DFT-HSE06 run on tetragonal LaAu2Zn2 in I4/mmm, +0.5% uniaxial strain along [001] finished: lowest optical-branch frequency at the BZ center (negative for an imaginary mode) = 57.60 cm^-1
DFT-r2SCAN run on hexagonal CaPt3Cu2 in P6/mmm, on the lattice of BaPt3Cu2 finished: free-carrier plasma energy averaged over all directions = 3.872 eV, Drude plasma frequency for light polarized in the basal plane = 3.833 eV, ω_p ∥ c = 3.948 eV, orientationally averaged ρλ figure of merit = 16.82 10⁻¹⁶ Ω m², ρ_0λ within the basal plane = 16.47 10⁻¹⁶ Ω m², ρ_0λ along c = 17.58 10⁻¹⁶ Ω m²
GFN1-xTB (tight binding) run on orthorhombic Si7C in Pmm2, -1.2% uniaxial strain along [010] finished: cell volume per atom = 18.7 Å3/atom
r2SCAN-L run on tetragonal CaPdZnGa2 in I-4m2 (remark: doubtful: it includes the strain energy of another functional's geometry) finished: ΔE_f = -0.53 eV atom⁻¹
DFT-HSE06 run on trigonal Na6OSe2 in P-3m1 (remark: without LO-TO splitting) finished: highest phonon wavenumber at q = 0 (without LO–TO splitting) = 396 cm^-1
DFT-r2SCAN run on tetragonal Y2IrAgC in P4/mmm finished: ρ_0λ along c = 17.82 10⁻¹⁶ Ω m²
DFT-r2SCAN run on monoclinic Zr2TiSnS6Se2 in Cm finished: N(E) within ~0.4 eV of E_F = 0.121 states/eV per atom
DFT-PBEsol run on monoclinic ordered Fe2Pt2Al0.5Ga0.5 in P2/m finished: mass per unit volume = 13.64 g/cc, average nearest-neighbor distance = 2.573 angstrom, lattice parameter along the a axis = 5.797 angstrom, lattice parameter b = 3.734 angstrom, lattice parameter c = 6.193 angstrom, angle between the a and c axes of the conventional cell = 92.34 degrees
DFT-PBEsol run on orthorhombic ordered CsSnCl2.5I0.5 in Amm2 finished: hole effective mass m_h* harmonically averaged over directions = 0.122 m₀
DFT-HSE06 run on rhombohedral Cu3SbTeS3 in R3m finished: N(E) within ~0.4 eV of E_F = 0.156 states/eV per atom, mixing enthalpy with respect to P-43m Cu3SbS4 and P-43m Cu3SbTe4 = 36.75 meV atom⁻¹
DD-RSH-CAM run on tetragonal silver gallium ditelluride in I-42d finished: calculated lowest direct bandgap = 1.355 eV [expt.: band gap 1.32 eV (chalcopyrite, 300 K)]
RPA@PBEsol run on cubic HfRu4Pt in F-43m (remark: doubtful: it includes the strain energy of another functional's geometry) finished: ΔE_f = 0.04 eV atom⁻¹